compound & case & theory & remark & net spin moment (charge state 0) [μB] \\
\hline
Si dangling bond (backed by three C) with added NH2 near the interface of SiO2 on the polar faces of 4H-SiC (model 3) & in the 4H-SiC, 0.7 Å away from interface 1 with SiO2, Si face (0001) & HSE06 & one site in one model; its depth differs with its charge & 0.00 \\